DFT results

formula & space group & method & result \\
\hline
orthorhombic Ti3Sn & - & r2SCAN & rms Fermi velocity 1.83 10⁵ m/s \\
Pd2ZnAl & Fm-3m & r2SCAN & rms Fermi velocity 10.43 10⁵ m/s \\
Mn5Si3-type Y5Si3 & - & r2SCAN & rms Fermi velocity 2.28 10⁵ m/s \\
Y5In2As & No. 40 & r2SCAN & rms Fermi velocity 1.38 10⁵ m/s \\
SrNiP & No. 194 & r2SCAN & rms Fermi velocity 4.50 10⁵ m/s; intermediate plasma frequency ωp normalized to the smallest ωp 6.3 \\
Sc5Ge3 & No. 193 & r2SCAN & rms Fermi velocity 2.00 10⁵ m/s \\
Tc4Fe2GeSb & No. 166 & r2SCAN & rms Fermi velocity 3.40 10⁵ m/s \\
Y5Al2Sb & No. 63 & r2SCAN & rms Fermi velocity 1.65 10⁵ m/s \\
Ta3Ru4Rh2B6 & No. 1 & r2SCAN & rms Fermi velocity 1.49 10⁵ m/s \\
MoCo2Al2Ge3 & P-1 & r2SCAN & rms Fermi velocity 2.41 10⁵ m/s \\
Mo2BC & Cmcm & r2SCAN & rms Fermi velocity 5.08 10⁵ m/s \\
YSc3Ge4 & No. 25 & r2SCAN & rms Fermi velocity 4.96 10⁵ m/s; anisotropy ratio of the plasma frequency (max/min) 2.84 \\
Y5Ir3 & No. 193 & r2SCAN & rms Fermi velocity 2.63 10⁵ m/s \\
Th2Zr3Si4 & No. 14 & r2SCAN & rms Fermi velocity 2.41 10⁵ m/s; intermediate plasma frequency ωp normalized to the smallest ωp 1.3 \\
AlHf4N3 & No. 194 & r2SCAN & rms Fermi velocity 4.61 10⁵ m/s \\
Ba5Ge3 & I4/mcm & r2SCAN & rms Fermi velocity 2.86 10⁵ m/s; intermediate plasma frequency ωp normalized to the smallest ωp 1.8 \\
MoMn2B4 & Immm & r2SCAN & rms Fermi velocity 4.67 10⁵ m/s \\
Nb5V4S & No. 38 & r2SCAN & rms Fermi velocity 2.66 10⁵ m/s; anisotropy ratio of the plasma frequency (max/min) 3.80 \\
CuMo3Te4 & No. 2 & r2SCAN & rms Fermi velocity 1.77 10⁵ m/s \\
NbNi2Rh & No. 59 & r2SCAN & rms Fermi velocity 3.16 10⁵ m/s; anisotropy ratio of the plasma frequency (max/min) 1.15 \\
Sc6RuTe2 & No. 189 & r2SCAN & rms Fermi velocity 1.74 10⁵ m/s; anisotropy ratio of the plasma frequency (max/min) 1.16 \\
Mg6Ni16P7 & Fm-3m & r2SCAN & rms Fermi velocity 3.78 10⁵ m/s \\
Hf3P & No. 82 & r2SCAN & rms Fermi velocity 1.85 10⁵ m/s \\
YCoB2 & Pnma & r2SCAN & rms Fermi velocity 1.90 10⁵ m/s \\
FeRhIr4 & No. 65 & r2SCAN & rms Fermi velocity 3.60 10⁵ m/s \\
Nb4MoSb4 & No. 87 & r2SCAN & rms Fermi velocity 3.27 10⁵ m/s \\
SrPdP & P-6m2 & r2SCAN & rms Fermi velocity 6.83 10⁵ m/s; intermediate plasma frequency ωp normalized to the smallest ωp 10.2 \\
Ti3B4 & Immm & r2SCAN & rms Fermi velocity 4.50 10⁵ m/s \\
Co3PtN & No. 221 & r2SCAN & rms Fermi velocity 2.43 10⁵ m/s; ω_p²(majority spin) − ω_p²(minority spin) -1.3 eV² \\
Ca2Hg & No. 62 & r2SCAN & rms Fermi velocity 3.54 10⁵ m/s; anisotropy ratio of the plasma frequency (max/min) 1.79 \\
La2H2Se & No. 164 & r2SCAN & rms Fermi velocity 5.60 10⁵ m/s; intermediate plasma frequency ωp normalized to the smallest ωp 1.0 \\
ScRuB2 & No. 62 & r2SCAN & rms Fermi velocity 1.84 10⁵ m/s \\